{"compound": "PbPS₃", "system": "two-dimensional (2D) nanosheet, on the lattice of SnPS3", "method": "optB86b-vdW", "m_e* [m_e]": 0.83}
{"compound": "GeTiO₄", "space_group": "P312", "system": "on the lattice of GeSiO4", "method": "DFT-PBEsol", "m_e* [m_e]": 2.18}
{"compound": "MoWSe₄", "space_group": "P-6m2", "method": "PBE+D3(BJ)", "m_e* [m_e]": 0.49}
{"compound": "Al₃ScN₄", "space_group": "Pm", "method": "DFT-r2SCAN", "remark": "doubtful", "m_e* [m_e]": 1.25}